compound	space group	system	theory	result
4H-SiC	P63mc	O on C's site next to Sc on Si's site, 4H polytype, charge 0, spin 1/2, on the hexagonal site of C and the quasi-cubic site of Si, about C1 symmetry, nucleus: Si with 4 C at 1.87 to 1.89 Å, 2.92 Å from the atom with the most spin	HSE06	net spin within the atom's Voronoi cell 0.029 electrons; spin-up minus spin-down s occupation in the atom's PAW sphere 0.005 electrons; atomic p spin population ρp (PAW sphere) 0.008 electrons; d-orbital spin population in the atom's PAW sphere 0.006 electrons
monoclinic HfO2	-	(Sn_Hf–La_Hf) defect complex, charge 0, spin 1/2, about C1 symmetry, nucleus: Hf with 7 O at 2.02 to 2.30 Å, 2.16 Å from the atom with the most spin	DD-PBE0 on HSE06 geometries	net spin within the atom's Voronoi cell -0.002 electrons